According to PBEsol on rescaled r²SCAN geometries, a free-standing 0.43 nm thick (111) film of RuAl (Pm-3m) (5 atomic layers, both faces Al-terminated, 300 K, current along [1-21]) (remark: not checked against measurements; functionals differ widely on its moments) has a bulk-normalized conductivity (CRTA, same τ as bulk) of 0.308.